Calculated properties

| compound | space group | case | functional | lowest zone-center optical phonon frequency (negative if imaginary) [cm⁻¹] |
|---|---|---|---|---|
| La2PtAl3 | R-3m | - | r2SCAN meta-GGA | 81.33 |
| double perovskite strontium aluminum tantalate | Fm-3m | uniaxial [001] strain of +1.2% | BEEF-vdW | -31.32 |